Simulation summary

## yttrium iron iridium phosphide Y₂FeIr₄P₃ (#115), nickel dopant on an iron site (Ni_Fe), on 1 of 4 sublattice sites
r2SCAN results
unit-cell edge length a: 4.035 Å
lattice parameter c: 9.834 Å
average distance from the dopant site to its 4 nearest neighbors: 2.377 Å
relative variation of the volume per atom: -0.214 %

## Y₂Co₄Si₃P (#99)
PBEsol results
unit-cell edge length a: 3.814 Å
lattice parameter c: 9.594 Å

## titanium tantalum carbide TiTaC₂ (#99), zirconium dopant on a tantalum site (Zr_Ta) (site 3 of 3), on 1 of 12 sublattice sites
r2SCAN results
unit-cell edge length a: 3.124 Å
lattice parameter c: 13.22 Å
average distance from the dopant site to its 6 nearest neighbors: 2.252 Å
relative variation of the volume per atom: 0.781 %

## L12 TiPd3 (Pm-3m), Zn substituting for Pd, 1 in 24
r2SCAN results
unit-cell edge length a: 3.893 Å
average distance from the dopant site to its 12 nearest neighbors: 2.750 Å
relative variation of the volume per atom: -0.009 %